Relaxed structures from a DFT study of a vacancy of Sb next to interstitial H in GaSb (F-43m)

They can include metastable forms, forms that only their symmetry keeps from distorting, and reference structures, such as a clean host or a free molecule. Many lattices were held, and may come from another functional. Learned potentials proposed many of the starting structures, and made any amorphous part.

A supercell with the defect (32 Ga, 1 H and 31 Sb atoms, charge +2), relaxed in r2SCAN:
64
Lattice="0.0002 0 -12.2639 12.2651 0 -0.0002 0 -12.2653 0" pbc="T T T"
Sb 1.464 -10.689 -10.764
Sb 10.689 -1.464 -10.764
Sb 7.66 -10.723 -10.731
Sb 4.602 -7.66 -10.733
Sb 10.722 -7.661 -10.731
Sb 1.577 -4.615 -10.74
Sb 7.66 -4.601 -10.732
Sb 4.615 -1.578 -10.74
Ga 3.308 -11.979 -9.46
Ga 11.981 -3.306 -9.458
Ga 9.186 -12.22 -9.173
Ga 6.143 -9.178 -9.207
Ga 12.22 -9.186 -9.172
Ga 3.058 -6.17 -9.182
Ga 9.178 -6.144 -9.207
Ga 6.17 -3.057 -9.181
Sb 1.536 -7.692 -7.666
Sb 4.646 -4.646 -7.697
Sb 7.693 -1.536 -7.666
Sb 4.623 -10.702 -7.609
Sb 10.748 -10.748 -7.634
Sb 7.681 -7.681 -7.644
Sb 10.703 -4.623 -7.609
H 0.98 -0.979 -7.15
Ga 0.066 -0.066 -6.221
Ga 3.045 -9.189 -6.094
Ga 9.214 -9.214 -6.116
Ga 0.013 -6.176 -6.145
Ga 6.163 -6.164 -6.097
Ga 9.189 -3.045 -6.094
Ga 6.176 -0.013 -6.146
Ga 3.362 -3.363 -5.821
Sb 1.502 -10.753 -4.63
Sb 7.66 -10.727 -4.593
Sb 4.599 -7.671 -4.584
Sb 10.726 -7.66 -4.593
Sb 1.474 -4.631 -4.556
Sb 7.67 -4.599 -4.584
Sb 4.63 -1.473 -4.557
Sb 10.754 -1.503 -4.63
Ga 9.21 -12.253 -3.085
Ga 3.032 -12.226 -3.06
Ga 6.133 -9.198 -3.056
Ga 12.252 -9.209 -3.085
Ga 9.198 -6.133 -3.056
Ga 12.226 -3.033 -3.06
Ga 3.081 -6.147 -3.042
Ga 6.145 -3.08 -3.043
Sb 1.529 -1.529 -1.553
Sb 4.593 -10.729 -1.532
Sb 10.715 -10.716 -1.541
Sb 1.521 -7.671 -1.544
Sb 7.665 -7.666 -1.533
Sb 4.599 -4.599 -1.523
Sb 10.728 -4.593 -1.532
Sb 7.671 -1.521 -1.545
Ga 12.263 -12.263 -0.052
Ga 6.14 -12.245 -0.011
Ga 3.074 -9.177 -0.014
Ga 9.19 -9.19 0.001
Ga 6.136 -6.136 -0.005
Ga 12.244 -6.14 -0.011
Ga 3.051 -3.051 -0.035
Ga 9.177 -3.074 -0.014

A supercell with the defect (32 Ga, 1 H and 31 Sb atoms, charge +2), relaxed in HSE06:
64
Lattice="0.0002 0 -12.2639 12.2651 0 -0.0002 0 -12.2653 0" pbc="T T T"
Sb 1.462 -10.682 -10.768
Sb 10.682 -1.462 -10.767
Sb 7.66 -10.722 -10.732
Sb 4.599 -7.657 -10.731
Sb 10.722 -7.66 -10.732
Sb 1.575 -4.62 -10.745
Sb 7.658 -4.599 -10.73
Sb 4.62 -1.576 -10.746
Ga 3.325 -11.96 -9.476
Ga 11.962 -3.322 -9.474
Ga 9.185 -12.218 -9.17
Ga 6.146 -9.175 -9.207
Ga 12.218 -9.184 -9.17
Ga 3.056 -6.168 -9.178
Ga 9.175 -6.146 -9.207
Ga 6.168 -3.055 -9.178
Sb 1.534 -7.691 -7.665
Sb 4.646 -4.646 -7.695
Sb 7.692 -1.534 -7.665
Sb 4.628 -10.696 -7.606
Sb 10.749 -10.749 -7.633
Sb 7.683 -7.683 -7.645
Sb 10.696 -4.628 -7.606
H 0.984 -0.984 -7.15
Ga 0.07 -0.07 -6.222
Ga 3.043 -9.187 -6.092
Ga 9.216 -9.216 -6.116
Ga 0.013 -6.176 -6.142
Ga 6.165 -6.165 -6.099
Ga 9.187 -3.044 -6.092
Ga 6.176 -0.013 -6.143
Ga 3.368 -3.368 -5.811
Sb 1.502 -10.755 -4.631
Sb 7.661 -10.726 -4.593
Sb 4.6 -7.67 -4.584
Sb 10.725 -7.661 -4.593
Sb 1.473 -4.633 -4.551
Sb 7.669 -4.6 -4.584
Sb 4.633 -1.473 -4.552
Sb 10.754 -1.503 -4.631
Ga 9.212 -12.255 -3.086
Ga 3.033 -12.224 -3.058
Ga 6.134 -9.198 -3.055
Ga 12.254 -9.213 -3.086
Ga 9.198 -6.133 -3.055
Ga 12.224 -3.033 -3.058
Ga 3.083 -6.148 -3.04
Ga 6.146 -3.082 -3.041
Sb 1.527 -1.527 -1.553
Sb 4.593 -10.727 -1.531
Sb 10.715 -10.716 -1.54
Sb 1.522 -7.674 -1.548
Sb 7.664 -7.664 -1.532
Sb 4.598 -4.598 -1.52
Sb 10.727 -4.593 -1.531
Sb 7.674 -1.523 -1.548
Ga 12.263 -12.263 -0.051
Ga 6.146 -12.247 -0.017
Ga 3.075 -9.174 -0.015
Ga 9.189 -9.19 0
Ga 6.135 -6.135 -0.002
Ga 12.246 -6.146 -0.016
Ga 9.174 -3.075 -0.014
Ga 3.048 -3.049 -0.034

A supercell with the defect (32 Ga, 1 H and 31 Sb atoms, charge +2), relaxed in PBEsol:
64
Lattice="0.0002 0 -12.2639 12.2651 0 -0.0002 0 -12.2653 0" pbc="T T T"
Ga 9.188 -9.189 -12.262
Sb 1.459 -10.679 -10.773
Sb 10.681 -1.459 -10.771
Sb 7.657 -10.722 -10.733
Sb 4.602 -7.658 -10.734
Sb 10.721 -7.658 -10.733
Sb 1.577 -4.616 -10.739
Sb 7.659 -4.601 -10.733
Sb 4.616 -1.579 -10.74
Ga 3.305 -11.971 -9.466
Ga 11.973 -3.302 -9.461
Ga 9.185 -12.216 -9.172
Ga 6.143 -9.177 -9.208
Ga 12.217 -9.184 -9.172
Ga 3.06 -6.169 -9.179
Ga 9.177 -6.144 -9.208
Ga 6.169 -3.058 -9.178
Sb 1.538 -7.695 -7.668
Sb 4.657 -4.657 -7.693
Sb 7.696 -1.537 -7.668
Sb 4.626 -10.698 -7.608
Sb 10.744 -10.744 -7.631
Sb 7.683 -7.684 -7.644
Sb 10.698 -4.626 -7.608
H 0.974 -0.975 -7.167
Ga 0.062 -0.063 -6.226
Ga 3.046 -9.188 -6.091
Ga 9.213 -9.214 -6.112
Ga 0.017 -6.176 -6.147
Ga 6.17 -6.171 -6.092
Ga 9.188 -3.046 -6.091
Ga 6.176 -0.016 -6.149
Ga 3.378 -3.378 -5.806
Sb 1.498 -10.753 -4.633
Sb 7.658 -10.728 -4.595
Sb 4.601 -7.674 -4.58
Sb 10.727 -7.658 -4.595
Sb 7.672 -4.601 -4.581
Sb 4.637 -1.472 -4.551
Sb 10.753 -1.499 -4.633
Sb 1.474 -4.638 -4.549
Ga 9.209 -12.252 -3.085
Ga 3.032 -12.224 -3.062
Ga 6.134 -9.202 -3.053
Ga 12.251 -9.21 -3.085
Ga 9.202 -6.133 -3.053
Ga 12.225 -3.032 -3.062
Ga 3.086 -6.149 -3.039
Ga 6.146 -3.085 -3.04
Sb 1.528 -1.528 -1.555
Sb 4.593 -10.731 -1.532
Sb 10.712 -10.714 -1.541
Sb 1.521 -7.672 -1.547
Sb 7.666 -7.666 -1.535
Sb 4.598 -4.599 -1.52
Sb 10.731 -4.592 -1.531
Sb 7.671 -1.523 -1.547
Ga 12.262 -12.262 -0.054
Ga 6.139 -12.249 -0.01
Ga 3.077 -9.175 -0.015
Ga 6.138 -6.137 -0.005
Ga 12.247 -6.14 -0.01
Ga 9.175 -3.077 -0.014
Ga 3.049 -3.05 -0.034

A supercell with the defect (32 Ga, 1 H and 31 Sb atoms, charge +2), relaxed in RPBE:
64
Lattice="0.0002 0 -12.2639 12.2651 0 -0.0002 0 -12.2653 0" pbc="T T T"
Ga 9.185 -9.186 -12.256
Sb 1.451 -10.692 -10.758
Sb 10.694 -1.452 -10.756
Sb 7.65 -10.723 -10.73
Sb 4.6 -7.656 -10.731
Sb 10.722 -7.651 -10.73
Sb 1.58 -4.604 -10.726
Sb 7.656 -4.6 -10.73
Sb 4.605 -1.583 -10.727
Ga 3.249 -12.026 -9.408
Ga 12.031 -3.243 -9.401
Ga 9.188 -12.207 -9.171
Ga 6.131 -9.182 -9.203
Ga 12.208 -9.186 -9.17
Ga 3.057 -6.167 -9.178
Ga 9.183 -6.131 -9.203
Ga 6.168 -3.056 -9.177
Sb 1.54 -7.702 -7.669
Sb 4.641 -4.641 -7.697
Sb 7.704 -1.54 -7.669
Sb 10.765 -10.764 -7.619
Sb 4.613 -10.709 -7.601
Sb 7.689 -7.688 -7.644
Sb 10.71 -4.613 -7.601
H 1.038 -1.04 -7.245
Ga 0.126 -0.127 -6.288
Ga 0.017 -6.181 -6.153
Ga 6.181 -0.017 -6.154
Ga 3.045 -9.19 -6.083
Ga 9.222 -9.223 -6.105
Ga 6.164 -6.165 -6.1
Ga 9.19 -3.047 -6.083
Ga 3.325 -3.326 -5.853
Sb 1.491 -10.774 -4.653
Sb 10.774 -1.493 -4.653
Sb 7.652 -10.728 -4.592
Sb 4.599 -7.667 -4.58
Sb 10.726 -7.653 -4.592
Sb 1.459 -4.623 -4.562
Sb 7.665 -4.599 -4.58
Sb 4.621 -1.458 -4.564
Ga 3.028 -12.215 -3.061
Ga 9.219 -12.248 -3.095
Ga 12.247 -9.219 -3.095
Ga 12.216 -3.028 -3.06
Ga 6.126 -9.199 -3.049
Ga 3.077 -6.135 -3.048
Ga 9.199 -6.125 -3.05
Ga 6.132 -3.076 -3.049
Sb 1.522 -7.677 -1.551
Sb 1.53 -1.53 -1.557
Sb 7.676 -1.524 -1.551
Sb 4.589 -10.731 -1.523
Sb 10.711 -10.712 -1.537
Sb 7.665 -7.665 -1.535
Sb 4.596 -4.596 -1.521
Sb 10.73 -4.589 -1.523
Ga 12.263 -12.264 -0.056
Ga 6.134 -12.256 -0.007
Ga 3.071 -9.18 -0.001
Ga 6.136 -6.136 -0.007
Ga 12.255 -6.134 -0.007
Ga 3.049 -3.05 -0.031
Ga 9.181 -3.071 0
